Calculated properties

According to HSE06, tetragonal trizinc diphosphide has a calculated Eg (direct) of 1.159 eV. Measurements on Zn3P2 (P42/nmc) find a band gap of 1.5 eV (tetragonal, direct). At the HSEsol level, SiGeO4 (I-4) (+3.6% shear strain between [100] and [001]) shows an electron effective mass of 0.53 mₑ.